Cu2ClBr (Pmc21) | PET-OMat-S (machine-learned potential) | E_f: -0.4 eV per atom
Au2Ag2Pt (#13), 2 + 2 superlattice | PET-OMat-S (machine-learned potential) | E_f: 0.0 eV per atom
ZrTiBr2, sheet | MACE-MPA-0 (machine-learned potential) (remark: doubtful: it includes the strain energy of another functional's geometry) | E_f: -0.9 eV per atom
caesium tetrafluoroaluminate (CsAlF4) (#119) | r2SCAN meta-GGA | E_f: -3.5 eV per atom
CdZnAgAuMg2 (#187), 1 + 1 superlattice | PW91 (remark: doubtful: it includes the strain energy of another functional's geometry) | E_f: -0.3 eV per atom
hexagonal GaInO3 (#194) | SevenNet-l3i5+D3(BJ) (machine-learned potential) | E_f: -1.8 eV per atom
IrAlCu2Ni2Mo2 (#47), 1 + 1 superlattice | DFT (PBEsol) | E_f: 0.0 eV per atom
SbAsS2I2 (#11), 4 + 4 superlattice | r2SCAN+D3(BJ) | E_f: -0.4 eV per atom